Relaxed structures from a DFT study of H2 adsorbed on Al-terminated Al3Ta(110) precovered with 17.2 Al per nm²

They can include metastable forms and reference structures, such as a clean host or a free molecule. Learned potentials proposed many of the starting structures, and made any amorphous part.

A slab (Al90H2Ta18), relaxed in rev-vdW-DF2 with the first 48 atoms held:
110
Lattice="10.8783 0 0 -2.7196 12.8247 0 0 0 27.5" pbc="T T F"
Al 1.36 2.138 6
Al 4.079 2.138 6
Al 6.799 2.138 6
Al 9.518 2.138 6
Al -1.36 6.412 6
Al 1.36 6.412 6
Al 4.079 6.412 6
Al 6.799 6.412 6
Al -1.36 10.687 6
Al 1.36 10.687 6
Al 4.079 10.687 6
Al 6.799 10.687 6
Al 0 0 7.36
Ta 2.72 0 7.36
Al 5.439 0 7.36
Ta 8.159 0 7.36
Ta 0 4.275 7.36
Al 2.72 4.275 7.36
Ta 5.439 4.275 7.36
Al 8.159 4.275 7.36
Al 0 8.55 7.36
Ta 2.72 8.55 7.36
Al 5.439 8.55 7.36
Ta 8.159 8.55 7.36
Al 1.36 2.138 8.72
Al 4.079 2.138 8.72
Al 6.799 2.138 8.72
Al 9.518 2.138 8.72
Al -1.36 6.412 8.72
Al 1.36 6.412 8.72
Al 4.079 6.412 8.72
Al 6.799 6.412 8.72
Al -1.36 10.687 8.72
Al 1.36 10.687 8.72
Al 4.079 10.687 8.72
Al 6.799 10.687 8.72
Ta 0 0 10.079
Al 2.72 0 10.079
Ta 5.439 0 10.079
Al 8.159 0 10.079
Al 0 4.275 10.079
Ta 2.72 4.275 10.079
Al 5.439 4.275 10.079
Ta 8.159 4.275 10.079
Ta 0 8.55 10.079
Al 2.72 8.55 10.079
Ta 5.439 8.55 10.079
Al 8.159 8.55 10.079
Al 1.36 2.137 11.438
Al 4.079 2.137 11.439
Al 6.799 2.137 11.439
Al 9.519 2.137 11.44
Al -1.36 6.412 11.438
Al 1.36 6.412 11.439
Al 4.079 6.412 11.438
Al 6.799 6.412 11.439
Al -1.36 10.688 11.44
Al 1.36 10.687 11.439
Al 4.079 10.687 11.44
Al 6.799 10.687 11.439
Ta 2.72 0 12.736
Ta 8.159 0 12.736
Ta 0 4.275 12.735
Ta 5.439 4.275 12.735
Ta 2.72 8.55 12.735
Ta 8.159 8.55 12.735
Al 0 0 12.943
Al 5.439 0 12.943
Al 2.72 4.275 12.941
Al 8.159 4.275 12.942
Al 0 8.55 12.941
Al 5.439 8.55 12.942
Al 1.36 2.138 14.167
Al 4.079 2.138 14.17
Al 6.799 2.138 14.167
Al 9.519 2.138 14.17
Al -1.36 6.413 14.166
Al 1.36 6.413 14.169
Al 4.079 6.413 14.166
Al 6.799 6.413 14.169
Al -1.36 10.687 14.17
Al 1.36 10.687 14.167
Al 4.079 10.688 14.17
Al 6.799 10.688 14.167
Al 2.72 0.001 15.558
Al 8.159 0.001 15.557
Al 0 4.276 15.556
Al 5.44 4.277 15.556
Al 2.72 8.551 15.556
Al 8.159 8.55 15.556
Al 0.001 0.001 15.876
Al 5.439 0.002 15.876
Al 2.72 4.28 15.867
Al 8.159 4.276 15.871
Al 0 8.55 15.869
Al 5.439 8.552 15.871
Al 1.36 2.144 16.986
Al 4.08 2.145 16.987
Al 6.799 2.14 16.989
Al 9.519 2.139 16.991
Al -1.36 6.413 16.988
Al 1.36 6.414 16.989
Al 4.08 6.415 16.988
Al 6.799 6.414 16.989
Al -1.359 10.684 16.989
Al 1.36 10.685 16.987
Al 4.079 10.688 16.991
Al 6.799 10.688 16.989
H 2.721 0.236 19.841
H -0.032 12.708 20.504

A slab (Al90H2Ta18), relaxed in rev-vdW-DF2 with the first 48 atoms held:
110
Lattice="10.8783 0 0 -2.7196 12.8247 0 0 0 27.5" pbc="T T F"
Al 1.36 2.138 6
Al 4.079 2.138 6
Al 6.799 2.138 6
Al 9.518 2.138 6
Al -1.36 6.412 6
Al 1.36 6.412 6
Al 4.079 6.412 6
Al 6.799 6.412 6
Al -1.36 10.687 6
Al 1.36 10.687 6
Al 4.079 10.687 6
Al 6.799 10.687 6
Al 0 0 7.36
Ta 2.72 0 7.36
Al 5.439 0 7.36
Ta 8.159 0 7.36
Ta 0 4.275 7.36
Al 2.72 4.275 7.36
Ta 5.439 4.275 7.36
Al 8.159 4.275 7.36
Al 0 8.55 7.36
Ta 2.72 8.55 7.36
Al 5.439 8.55 7.36
Ta 8.159 8.55 7.36
Al 1.36 2.138 8.72
Al 4.079 2.138 8.72
Al 6.799 2.138 8.72
Al 9.518 2.138 8.72
Al -1.36 6.412 8.72
Al 1.36 6.412 8.72
Al 4.079 6.412 8.72
Al 6.799 6.412 8.72
Al -1.36 10.687 8.72
Al 1.36 10.687 8.72
Al 4.079 10.687 8.72
Al 6.799 10.687 8.72
Ta 0 0 10.079
Al 2.72 0 10.079
Ta 5.439 0 10.079
Al 8.159 0 10.079
Al 0 4.275 10.079
Ta 2.72 4.275 10.079
Al 5.439 4.275 10.079
Ta 8.159 4.275 10.079
Ta 0 8.55 10.079
Al 2.72 8.55 10.079
Ta 5.439 8.55 10.079
Al 8.159 8.55 10.079
Al 1.36 2.138 11.439
Al 4.079 2.138 11.44
Al 6.799 2.138 11.439
Al 9.518 2.138 11.44
Al -1.36 6.412 11.439
Al 1.36 6.412 11.44
Al 4.079 6.412 11.438
Al 6.799 6.412 11.439
Al -1.36 10.687 11.439
Al 1.36 10.687 11.438
Al 4.079 10.687 11.439
Al 6.799 10.687 11.438
Ta 2.72 0 12.735
Ta 8.159 0 12.735
Ta 0 4.275 12.736
Ta 5.439 4.275 12.736
Ta 8.159 8.55 12.735
Ta 2.72 8.55 12.735
Al 0 0.001 12.942
Al 5.439 0 12.941
Al 2.719 4.275 12.943
Al 8.159 4.275 12.943
Al 0 8.55 12.942
Al 5.439 8.55 12.941
Al 1.36 2.138 14.167
Al 4.079 2.137 14.17
Al 6.799 2.137 14.167
Al 9.518 2.138 14.17
Al -1.36 6.413 14.167
Al 1.36 6.413 14.17
Al 4.079 6.413 14.166
Al 6.799 6.413 14.169
Al -1.36 10.688 14.169
Al 1.36 10.688 14.166
Al 4.079 10.688 14.169
Al 6.799 10.688 14.166
Al 2.72 0 15.556
Al 8.159 0.001 15.556
Al 0 4.276 15.557
Al 5.439 4.276 15.558
Al 2.719 8.551 15.556
Al 8.159 8.552 15.556
Al 0 0.002 15.87
Al 5.439 0 15.87
Al 2.72 4.276 15.876
Al 8.158 4.277 15.876
Al 0 8.551 15.871
Al 5.439 8.556 15.867
Al 1.36 2.138 16.989
Al 4.08 2.135 16.989
Al 6.799 2.135 16.988
Al 9.518 2.138 16.991
Al -1.36 6.415 16.989
Al 1.36 6.414 16.991
Al 4.079 6.42 16.985
Al 6.799 6.42 16.987
Al -1.36 10.689 16.989
Al 1.36 10.688 16.988
Al 4.079 10.689 16.99
Al 6.799 10.69 16.988
H 5.387 4.607 19.858
H 5.36 4.214 20.498

A slab (Al90H2Ta18), relaxed in rev-vdW-DF2 with the first 48 atoms held:
110
Lattice="10.8783 0 0 -2.7196 12.8247 0 0 0 27.5" pbc="T T F"
Al 1.36 2.138 6
Al 4.079 2.138 6
Al 6.799 2.138 6
Al 9.518 2.138 6
Al -1.36 6.412 6
Al 1.36 6.412 6
Al 4.079 6.412 6
Al 6.799 6.412 6
Al -1.36 10.687 6
Al 1.36 10.687 6
Al 4.079 10.687 6
Al 6.799 10.687 6
Al 0 0 7.36
Ta 2.72 0 7.36
Al 5.439 0 7.36
Ta 8.159 0 7.36
Ta 0 4.275 7.36
Al 2.72 4.275 7.36
Ta 5.439 4.275 7.36
Al 8.159 4.275 7.36
Al 0 8.55 7.36
Ta 2.72 8.55 7.36
Al 5.439 8.55 7.36
Ta 8.159 8.55 7.36
Al 1.36 2.138 8.72
Al 4.079 2.138 8.72
Al 6.799 2.138 8.72
Al 9.518 2.138 8.72
Al -1.36 6.412 8.72
Al 1.36 6.412 8.72
Al 4.079 6.412 8.72
Al 6.799 6.412 8.72
Al -1.36 10.687 8.72
Al 1.36 10.687 8.72
Al 4.079 10.687 8.72
Al 6.799 10.687 8.72
Ta 0 0 10.079
Al 2.72 0 10.079
Ta 5.439 0 10.079
Al 8.159 0 10.079
Al 0 4.275 10.079
Ta 2.72 4.275 10.079
Al 5.439 4.275 10.079
Ta 8.159 4.275 10.079
Ta 0 8.55 10.079
Al 2.72 8.55 10.079
Ta 5.439 8.55 10.079
Al 8.159 8.55 10.079
Al 1.36 2.137 11.438
Al 4.08 2.137 11.439
Al 6.799 2.137 11.439
Al 9.518 2.137 11.44
Al -1.36 6.412 11.438
Al 1.36 6.412 11.439
Al 4.079 6.412 11.438
Al 6.799 6.412 11.439
Al -1.36 10.687 11.44
Al 1.36 10.687 11.439
Al 4.079 10.687 11.44
Al 6.799 10.687 11.439
Ta 2.72 0 12.736
Ta 8.159 0 12.736
Ta 0 4.275 12.735
Ta 5.439 4.275 12.735
Ta 2.72 8.55 12.735
Ta 8.159 8.55 12.735
Al 0 0 12.943
Al 5.439 0 12.943
Al 2.72 4.275 12.941
Al 8.159 4.275 12.942
Al 0 8.55 12.941
Al 5.439 8.55 12.942
Al 1.36 2.138 14.167
Al 4.079 2.138 14.169
Al 6.799 2.138 14.167
Al 9.518 2.138 14.17
Al -1.36 6.413 14.166
Al 1.36 6.413 14.169
Al 4.079 6.413 14.166
Al 6.799 6.413 14.169
Al -1.36 10.687 14.17
Al 1.36 10.687 14.167
Al 4.079 10.687 14.17
Al 6.799 10.688 14.167
Al 2.72 0.001 15.558
Al 8.159 0 15.557
Al -0.001 4.276 15.556
Al 5.439 4.277 15.556
Al 8.158 8.55 15.556
Al 2.719 8.551 15.555
Al 0.001 0.001 15.876
Al 5.438 0.001 15.877
Al 2.719 4.281 15.867
Al 8.159 4.276 15.871
Al -0.001 8.549 15.869
Al 5.439 8.551 15.87
Al 1.36 2.144 16.986
Al 4.079 2.145 16.986
Al 6.799 2.14 16.989
Al 9.518 2.139 16.991
Al -1.36 6.413 16.988
Al 1.359 6.414 16.99
Al 4.079 6.415 16.988
Al 6.799 6.413 16.989
Al -1.36 10.684 16.989
Al 1.359 10.684 16.987
Al 4.079 10.688 16.991
Al 6.799 10.687 16.989
H 2.856 0.303 19.839
H 0.16 12.706 20.461

A slab (Al90H2Ta18), relaxed in rev-vdW-DF2 with the first 48 atoms held:
110
Lattice="10.8783 0 0 -2.7196 12.8247 0 0 0 27.5" pbc="T T F"
Al 1.36 2.138 6
Al 4.079 2.138 6
Al 6.799 2.138 6
Al 9.518 2.138 6
Al -1.36 6.412 6
Al 1.36 6.412 6
Al 4.079 6.412 6
Al 6.799 6.412 6
Al -1.36 10.687 6
Al 1.36 10.687 6
Al 4.079 10.687 6
Al 6.799 10.687 6
Al 0 0 7.36
Ta 2.72 0 7.36
Al 5.439 0 7.36
Ta 8.159 0 7.36
Ta 0 4.275 7.36
Al 2.72 4.275 7.36
Ta 5.439 4.275 7.36
Al 8.159 4.275 7.36
Al 0 8.55 7.36
Ta 2.72 8.55 7.36
Al 5.439 8.55 7.36
Ta 8.159 8.55 7.36
Al 1.36 2.138 8.72
Al 4.079 2.138 8.72
Al 6.799 2.138 8.72
Al 9.518 2.138 8.72
Al -1.36 6.412 8.72
Al 1.36 6.412 8.72
Al 4.079 6.412 8.72
Al 6.799 6.412 8.72
Al -1.36 10.687 8.72
Al 1.36 10.687 8.72
Al 4.079 10.687 8.72
Al 6.799 10.687 8.72
Ta 0 0 10.079
Al 2.72 0 10.079
Ta 5.439 0 10.079
Al 8.159 0 10.079
Al 0 4.275 10.079
Ta 2.72 4.275 10.079
Al 5.439 4.275 10.079
Ta 8.159 4.275 10.079
Ta 0 8.55 10.079
Al 2.72 8.55 10.079
Ta 5.439 8.55 10.079
Al 8.159 8.55 10.079
Al 1.36 2.137 11.438
Al 4.079 2.137 11.439
Al 6.799 2.137 11.439
Al 9.518 2.137 11.44
Al -1.36 6.412 11.438
Al 1.36 6.412 11.439
Al 4.079 6.412 11.438
Al 6.799 6.412 11.439
Al -1.36 10.687 11.44
Al 1.36 10.687 11.439
Al 4.079 10.687 11.44
Al 6.799 10.687 11.439
Ta 2.719 0 12.736
Ta 8.159 0 12.736
Ta 0 4.275 12.735
Ta 5.439 4.275 12.735
Ta 2.719 8.55 12.735
Ta 8.158 8.55 12.735
Al 0 0 12.943
Al 5.439 0 12.943
Al 2.719 4.275 12.941
Al 8.159 4.275 12.942
Al 0 8.55 12.941
Al 5.439 8.55 12.942
Al 1.359 2.138 14.166
Al 4.079 2.138 14.17
Al 6.799 2.138 14.167
Al 9.518 2.138 14.17
Al -1.36 6.413 14.166
Al 1.359 6.413 14.169
Al 4.079 6.413 14.166
Al 6.799 6.413 14.169
Al -1.36 10.687 14.17
Al 1.36 10.687 14.167
Al 4.079 10.688 14.17
Al 6.799 10.688 14.167
Al 2.719 0.001 15.559
Al 8.158 0.001 15.557
Al -0.001 4.277 15.556
Al 5.44 4.277 15.556
Al 2.719 8.551 15.556
Al 8.158 8.55 15.556
Al 0 0.001 15.876
Al 5.438 0.002 15.876
Al 2.719 4.281 15.867
Al 8.159 4.277 15.871
Al 0 8.55 15.87
Al 5.439 8.552 15.871
Al 1.36 2.145 16.985
Al 4.079 2.145 16.987
Al 6.799 2.14 16.989
Al 9.518 2.14 16.991
Al -1.36 6.413 16.988
Al 1.359 6.415 16.99
Al 4.08 6.415 16.988
Al 6.799 6.414 16.989
Al -1.36 10.685 16.989
Al 1.359 10.685 16.987
Al 4.079 10.688 16.991
Al 6.799 10.688 16.989
H 2.651 0.337 19.854
H -0.068 12.701 20.449

A slab (Al90H2Ta18), relaxed in rev-vdW-DF2 with the first 48 atoms held:
110
Lattice="10.8783 0 0 -2.7196 12.8247 0 0 0 27.5" pbc="T T F"
Al 1.36 2.138 6
Al 4.079 2.138 6
Al 6.799 2.138 6
Al 9.518 2.138 6
Al -1.36 6.412 6
Al 1.36 6.412 6
Al 4.079 6.412 6
Al 6.799 6.412 6
Al -1.36 10.687 6
Al 1.36 10.687 6
Al 4.079 10.687 6
Al 6.799 10.687 6
Al 0 0 7.36
Ta 2.72 0 7.36
Al 5.439 0 7.36
Ta 8.159 0 7.36
Ta 0 4.275 7.36
Al 2.72 4.275 7.36
Ta 5.439 4.275 7.36
Al 8.159 4.275 7.36
Al 0 8.55 7.36
Ta 2.72 8.55 7.36
Al 5.439 8.55 7.36
Ta 8.159 8.55 7.36
Al 1.36 2.138 8.72
Al 4.079 2.138 8.72
Al 6.799 2.138 8.72
Al 9.518 2.138 8.72
Al -1.36 6.412 8.72
Al 1.36 6.412 8.72
Al 4.079 6.412 8.72
Al 6.799 6.412 8.72
Al -1.36 10.687 8.72
Al 1.36 10.687 8.72
Al 4.079 10.687 8.72
Al 6.799 10.687 8.72
Ta 0 0 10.079
Al 2.72 0 10.079
Ta 5.439 0 10.079
Al 8.159 0 10.079
Al 0 4.275 10.079
Ta 2.72 4.275 10.079
Al 5.439 4.275 10.079
Ta 8.159 4.275 10.079
Ta 0 8.55 10.079
Al 2.72 8.55 10.079
Ta 5.439 8.55 10.079
Al 8.159 8.55 10.079
Al 1.36 2.138 11.438
Al 4.079 2.138 11.44
Al 6.799 2.138 11.439
Al 9.518 2.138 11.439
Al -1.36 6.412 11.439
Al 1.36 6.412 11.44
Al 4.079 6.412 11.439
Al 6.799 6.412 11.44
Al -1.36 10.687 11.439
Al 1.36 10.687 11.438
Al 4.079 10.687 11.439
Al 6.799 10.687 11.438
Ta 2.72 0 12.735
Ta 8.159 0 12.735
Ta 0 4.275 12.736
Ta 5.439 4.275 12.736
Ta 2.72 8.55 12.735
Ta 8.159 8.55 12.735
Al 0 0 12.941
Al 5.439 0 12.942
Al 2.72 4.275 12.943
Al 8.159 4.275 12.943
Al 0 8.549 12.941
Al 5.439 8.549 12.942
Al 1.36 2.137 14.166
Al 4.079 2.137 14.17
Al 6.799 2.137 14.167
Al 9.518 2.137 14.169
Al -1.36 6.413 14.167
Al 1.36 6.413 14.17
Al 4.079 6.412 14.167
Al 6.799 6.412 14.17
Al -1.36 10.687 14.169
Al 1.36 10.687 14.166
Al 4.079 10.687 14.169
Al 6.799 10.687 14.166
Al 0 4.274 15.558
Al 5.439 4.274 15.557
Al 2.72 8.55 15.556
Al 8.159 8.549 15.556
Al 0.001 12.823 15.556
Al 5.438 12.823 15.556
Al 5.439 -0.001 15.871
Al 2.719 4.274 15.876
Al 8.159 4.273 15.876
Al 0 8.55 15.87
Al 5.439 8.548 15.87
Al 8.159 12.819 15.867
Al 1.36 2.13 16.984
Al 4.08 2.135 16.991
Al 6.799 2.135 16.989
Al 9.519 2.129 16.986
Al -1.36 6.414 16.987
Al 1.359 6.415 16.989
Al 4.079 6.412 16.989
Al 6.799 6.412 16.991
Al -1.36 10.685 16.99
Al 1.36 10.686 16.988
Al 4.079 10.686 16.989
Al 6.798 10.685 16.988
H 0.021 3.925 19.834
H 0.023 4.353 20.452

A slab (Al90H2Ta18), relaxed in rev-vdW-DF2 with the first 48 atoms held:
110
Lattice="10.8783 0 0 -2.7196 12.8247 0 0 0 27.5" pbc="T T F"
Al 1.36 2.138 6
Al 4.079 2.138 6
Al 6.799 2.138 6
Al 9.518 2.138 6
Al -1.36 6.412 6
Al 1.36 6.412 6
Al 4.079 6.412 6
Al 6.799 6.412 6
Al -1.36 10.687 6
Al 1.36 10.687 6
Al 4.079 10.687 6
Al 6.799 10.687 6
Al 0 0 7.36
Ta 2.72 0 7.36
Al 5.439 0 7.36
Ta 8.159 0 7.36
Ta 0 4.275 7.36
Al 2.72 4.275 7.36
Ta 5.439 4.275 7.36
Al 8.159 4.275 7.36
Al 0 8.55 7.36
Ta 2.72 8.55 7.36
Al 5.439 8.55 7.36
Ta 8.159 8.55 7.36
Al 1.36 2.138 8.72
Al 4.079 2.138 8.72
Al 6.799 2.138 8.72
Al 9.518 2.138 8.72
Al -1.36 6.412 8.72
Al 1.36 6.412 8.72
Al 4.079 6.412 8.72
Al 6.799 6.412 8.72
Al -1.36 10.687 8.72
Al 1.36 10.687 8.72
Al 4.079 10.687 8.72
Al 6.799 10.687 8.72
Ta 0 0 10.079
Al 2.72 0 10.079
Ta 5.439 0 10.079
Al 8.159 0 10.079
Al 0 4.275 10.079
Ta 2.72 4.275 10.079
Al 5.439 4.275 10.079
Ta 8.159 4.275 10.079
Ta 0 8.55 10.079
Al 2.72 8.55 10.079
Ta 5.439 8.55 10.079
Al 8.159 8.55 10.079
Al 1.36 2.137 11.438
Al 4.08 2.137 11.439
Al 6.799 2.137 11.439
Al 9.519 2.137 11.44
Al -1.36 6.412 11.438
Al 1.36 6.412 11.439
Al 4.079 6.412 11.438
Al 6.799 6.412 11.439
Al -1.36 10.687 11.44
Al 1.36 10.687 11.439
Al 4.079 10.687 11.44
Al 6.799 10.687 11.439
Ta 2.72 0 12.736
Ta 8.159 0 12.736
Ta 0 4.275 12.735
Ta 5.439 4.275 12.735
Ta 2.72 8.55 12.735
Ta 8.159 8.55 12.735
Al 0 0 12.943
Al 5.439 0 12.943
Al 2.72 4.275 12.941
Al 8.159 4.275 12.942
Al 0 8.55 12.941
Al 5.439 8.55 12.942
Al 1.36 2.138 14.167
Al 4.079 2.138 14.17
Al 6.799 2.138 14.167
Al 9.519 2.138 14.17
Al -1.36 6.413 14.166
Al 1.36 6.413 14.169
Al 4.079 6.413 14.166
Al 6.799 6.413 14.169
Al -1.36 10.687 14.17
Al 1.36 10.687 14.167
Al 4.079 10.688 14.17
Al 6.799 10.688 14.167
Al 2.72 0.001 15.559
Al 8.159 0 15.558
Al -0.001 4.276 15.556
Al 5.44 4.276 15.556
Al 2.72 8.551 15.556
Al 8.159 8.55 15.556
Al 0.001 0.001 15.876
Al 5.438 0.001 15.876
Al 2.719 4.28 15.867
Al 8.159 4.276 15.87
Al 0 8.549 15.869
Al 5.439 8.551 15.87
Al 1.36 2.144 16.985
Al 4.079 2.145 16.986
Al 6.799 2.14 16.989
Al 9.518 2.139 16.991
Al -1.36 6.413 16.988
Al 1.36 6.414 16.99
Al 4.08 6.415 16.988
Al 6.799 6.413 16.989
Al -1.359 10.684 16.989
Al 1.359 10.684 16.987
Al 4.079 10.688 16.991
Al 6.799 10.687 16.989
H 2.776 0.299 19.86
H 0.006 12.653 20.445
